Calculations on MgCoO₃ in #2 with r2SCAN+U yield an average Bader volume of Mg of 4.6 Å^3, an average Bader volume of Co of 6.7 Å^3 and an average Bader volume of O of 11.9 Å^3.
With DFT (r2SCAN), we obtain for HfCrAl5 in P4/mmm an average Bader volume of Hf of 16.4 Å^3, an average Bader volume of Cr of 20.4 Å^3 and an average Bader volume of Al of 16.5 Å^3.